Calculated properties

crystal & symmetry & case & method & remark & lowest resonant phonon-scattering frequency (sharp or broad, from the scattering phase shifts) [THz] \\
\hline
MgO & Fm3̄m, cubic & zinc interstitial, neutral charge state & PBEsol (partly with r2SCAN force constants) + T-matrix & not checked against measurements & 3.2 \\